At the r2SCAN meta-GGA level, MgCdZn2S4 (space group Amm2) shows a hole mass (harmonic mean over directions) of 0.481 m_e.
At the optB86b-vdW level, Pb3SnTe4 (space group R-3m) (remark: doubtful) shows a hole mass (harmonic mean over directions) of 0.103 m_e.
According to r2SCAN meta-GGA, CdBe7S5Se3 (space group P3m1) has a hole mass (harmonic mean over directions) of 0.703 m_e.
According to DFT (PBEsol), Cs2MnCl4Br2 (space group I4/mmm) (remark: doubtful) has a hole mass (harmonic mean over directions) of 1.428 m_e.
At the r2SCAN meta-GGA level, Be3SO2 (space group Cmc21) (remark: doubtful) shows a hole mass (harmonic mean over directions) of 1.620 m_e.
According to HLE16, Mg2Hg2SeTe3 (space group P-4m2) has a hole mass (harmonic mean over directions) of 0.408 m_e.
At the AK13 level, Rb3NaCuI5 (space group Imm2) (remark: doubtful) shows a hole mass (harmonic mean over directions) of 1.504 m_e.
At the DFT (PBEsol) level, CsSrInI6 (space group P312) (remark: doubtful) shows a hole mass (harmonic mean over directions) of 4.207 m_e.
At the TASK level, Cd2HgZnS3Se (space group Pm) shows a hole mass (harmonic mean over directions) of 0.440 m_e.
According to r2SCAN meta-GGA, MgGa2GeN4 (space group I-42m) has a hole mass (harmonic mean over directions) of 0.560 m_e.
According to AK13, Al4SiGe3P4 (space group Cm) has a hole mass (harmonic mean over directions) of 0.275 m_e.
At the r2SCAN meta-GGA level, Sr3SiO (space group Imma) shows a hole mass (harmonic mean over directions) of 0.137 m_e and a highest zone-centre vibration of the computed cell of 352.7 cm⁻¹.
At the r2SCAN meta-GGA level, Rb2SrCd2S4 (space group C2/m) (remark: doubtful) shows a hole mass (harmonic mean over directions) of 1.172 m_e.
According to DFT (PBEsol), KCd2BO3BrCl (space group R3) has a hole mass (harmonic mean over directions) of 2.145 m_e, a shear modulus (Hill average) of 8.36 GPa, a Young's modulus (Hill average) of 22.39 GPa, an elastic constant C11 of 55.96 GPa and an elastic constant C12 of 23.16 GPa.
According to LDA (VWN), Na2Li2Cl3Br (space group P4/mmm) has a hole mass (harmonic mean over directions) of 1.161 m_e.
At the HSE06 hybrid DFT level, BaAlGaO4 (space group Cc) shows a hole mass (harmonic mean over directions) of 1.620 m_e, a shear modulus (Hill average) of 38.79 GPa, a Young's modulus (Hill average) of 100.9 GPa, a highest zone-centre vibration of the computed cell of 891.4 cm⁻¹, an energy of mixing from BaAl2O4 and BaGa2O4 in the Ama2 structure of 3.752 meV/atom and a Poisson's ratio (Hill average) of 0.300.
According to rSCAN, YScIn2N4 (space group P4mm) (remark: doubtful) has a hole mass (harmonic mean over directions) of 0.751 m_e.
At the HSE06 hybrid DFT level, In2S2Te (space group I41md) shows a hole mass (harmonic mean over directions) of 2.179 m_e.
At the r2SCAN meta-GGA level, Cd4HgS4Se (space group R3m) shows a hole mass (harmonic mean over directions) of 0.255 m_e.
At the r2SCAN+rVV10 level, PbLa2SnO6 (space group R3) shows a hole mass (harmonic mean over directions) of 1.986 m_e.
At the DFT (PBEsol) level, Sr2SnO3F2 (space group P4/nmm) shows a hole mass (harmonic mean over directions) of 1.409 m_e, a shear modulus (Hill average) of 27.55 GPa, a Young's modulus (Hill average) of 74.78 GPa, an elastic constant C11 of 147.5 GPa and an elastic constant C12 of 69.48 GPa.
At the WC level, GaNbO4 (space group F-43m) (remark: doubtful) shows a hole mass (harmonic mean over directions) of 3.528 m_e.
According to BEEF-vdW, InSiS3 (space group P-31m) has a hole mass (harmonic mean over directions) of 1.762 m_e.
At the r2SCAN meta-GGA level, CsTlZrF6 (space group P312) (remark: doubtful) shows a hole mass (harmonic mean over directions) of 6.035 m_e.